1. tetragonal UFe₂P₂ in No. 139: DFT (r2SCAN) volume 14.2 Å³/atom
2. cubic K₂SnF₆ in No. 225: DFT (r2SCAN) volume 16.6 Å³/atom